{"compound": "amorphous InGaZnO_x (In/Ga/Zn molar ratio 3/1/1)", "system": "In atom (bonded to 4 O; 3.18 Å from the defect) at interstitial H (charge +1; as a hydroxyl; nearest metals In at 2.6 Å, Ga at 2.7 Å, In at 2.7 Å, In at 2.9 Å and In at 3.0 Å)", "method": "LAK on r²SCAN geometries", "remark": "such values missed their lab check, which had only other elements; a learned potential made the glass; the sign means little, as η is near 1", "QCC C_Q for In-115 [MHz]": -293}
{"compound": "Hf0.5Zr0.5O2 in the monoclinic P21/c phase, anion-doped with Se on 3.12% of anion sites", "system": "unstressed, disorder represented by a single Hf16Zr16O62Se2 quasirandom cell", "method": "r²SCAN", "remark": "not checked against measurements", "energy referenced to the polar Pca21 structure [meV per formula unit]": -65.8}
{"compound": "ZrN", "space_group": "Fm-3m, No. 225", "system": "Ti randomly substituted for Zr, c = 2.9/100 per lattice site, or 6% relative to Zr sites only", "method": "PBEsol", "typical d_NN(Ti–Ti) [Å]": 4.84, "typical interatomic distance from titanium to the closest zirconium atom [Å]": 3.17, "typical interatomic distance from titanium to the closest nitrogen atom [Å]": 2.20, "typical d_NN(Zr–Zr) [Å]": 3.19, "typical interatomic distance from zirconium to the closest nitrogen atom [Å]": 2.26, "typical d_NN(N–N) [Å]": 3.19}
{"compound": "surface obtained by adding 13.5 F atoms per nm² to pristine Si(100) with tilted dimers in p(2×2) order", "system": "one impact of a neutral 25 eV H atom, normal incidence (θ = 0°), target point 0.1 Å from the highest Si atom, passing 1.30 Å from F 0.8 Å above the top and 1.50 Å from F 0.6 Å above the top, slab held at 0 K, depth below the uppermost host atom (negative values above it)", "method": "r²SCAN molecular dynamics", "remark": "the pseudopotentials make the closest collision's repulsion too low; one trajectory, not a mean", "E_kin of the projectile at 0.1 fs [eV]": 25.02, "E_kin of the projectile at 1 fs [eV]": 24.99, "E_kin of the projectile at 2 fs [eV]": 24.71, "E_kin of the projectile at 2.9 fs [eV]": 23.44, "E_kin of the projectile at 4 fs [eV]": 9.04, "E_kin of the projectile at 4.5 fs [eV]": 0.12}